Computed values

(10-10) 180° domain wall in wurtzite ZnO, zigzag IDB*, +1% biaxial strain in the c-plane by r²SCAN+rVV10 (remark: this method missed its lab check) -> expansion perpendicular to the domain wall 6 pm
(21-30) 180° domain wall in wurtzite AlN, IDB* model, kink interval 2½ cells, step mechanism: kink motion, biaxial strain (in the plane perpendicular to the polarization axis): -4% by r²SCAN+rVV10 (remark: this method missed its lab check) -> expansion perpendicular to the domain wall 3 pm
(11-20) 180° domain wall in wurtzite MgS, IDB with armchair geometry by r²SCAN+rVV10 (remark: this method missed its lab check) -> expansion perpendicular to the domain wall 8 pm
(10-10) 180° domain wall in wurtzite CdS, zigzag IDB*, +3% biaxial strain in the c-plane by r²SCAN+rVV10 (remark: this method missed its lab check) -> expansion perpendicular to the domain wall 9 pm
(31-40) 180° domain wall in wurtzite CuI, IDB* model, kink interval 3½ cells, step mechanism: kink motion, biaxial strain (in the plane perpendicular to the polarization axis): -3% by r²SCAN+rVV10 (remark: this method missed its lab check) -> expansion perpendicular to the domain wall -12 pm
(11-20) 180° domain wall in wurtzite AgI, armchair inversion domain boundary, +3% biaxial strain perpendicular to the c axis by r²SCAN+rVV10 (remark: this method missed its lab check) -> expansion perpendicular to the domain wall -10 pm
(31-40) 180° domain wall in wurtzite ZnS, IDB* model, kink interval 3½ cells, step mechanism: kink motion, biaxial strain (in the plane perpendicular to the polarization axis): +2% by r²SCAN+rVV10 (remark: this method missed its lab check) -> expansion perpendicular to the domain wall 9 pm
(21-30) 180° domain wall in wurtzite BeO, IDB* model, kink interval 2½ cells, step mechanism: kink motion, biaxial strain (in the plane perpendicular to the polarization axis): +4% by r²SCAN+rVV10 (remark: this method missed its lab check) -> expansion perpendicular to the domain wall 3 pm
the 180° domain wall on (10-10) in wurtzite BN, the zigzag inversion boundary IDB*, at -2% biaxial strain across the polar axis by r²SCAN+rVV10 (remark: this method missed its lab check) -> expansion perpendicular to the domain wall 2 pm
(31-40) 180° domain wall in wurtzite GaP, IDB* model, kink interval 3½ cells, step mechanism: kink motion, biaxial strain (in the plane perpendicular to the polarization axis): -3% by r²SCAN+rVV10 (remark: this method missed its lab check) -> expansion perpendicular to the domain wall 7 pm
the 180° domain wall on (21-30) in wurtzite GaN, an IDB* with a kink every 2½ cells, whose step moves those kinks, at -3% biaxial strain across the polar axis by r²SCAN+rVV10 (remark: this method missed its lab check) -> expansion perpendicular to the domain wall 5 pm
(11-20) 180° domain wall in wurtzite MgTe, IDB with armchair geometry by r²SCAN+rVV10 (remark: this method missed its lab check) -> expansion perpendicular to the domain wall 9 pm